First-principles data

r²SCAN+D3(BJ) predicts that trigonal Pt$_4$S$_2$Se$_5$Te (space group P3m1) (+1% biaxial strain in the (0001) plane) has a calculated electronic band gap of 0.00 eV. HSE06 gives L10 ZnPt (space group P4/mmm) a calculated electronic band gap of 0.00 eV. HSE06 gives orthorhombic LiSi$_2$P$_3$ (space group Imm2) (+0.75% shear strain between [001] and [100]) a calculated electronic band gap of 0.77 eV. MS-B86bl gives cubic HfPtNiZn (space group F$\bar{4}$3m) (+2% biaxial strain in the (111) plane, other dimensions held) a calculated electronic band gap of 0.00 eV. HSE06 predicts that tetragonal Sr$_4$BaO$_5$ (space group I4/mmm) has a calculated electronic band gap of 3.65 eV. As measured, unstrained GaN (hexagonal, P63mc) has a band gap of 3.44 eV (298 K). HSE06 gives hexagonal GaN (+2.4% uniaxial strain along [1-100], other dimensions held) a calculated electronic band gap of 2.97 eV. HSE06+D3(BJ) predicts that orthorhombic BiAs$_3$S$_6$ (space group Pmc2$_1$) has a calculated electronic band gap of 1.65 eV. r²SCAN+D3(BJ) gives rhombohedral Sr$_3$CaN$_2$F$_2$ (space group R$\bar{3}$m) a calculated electronic band gap of 1.80 eV.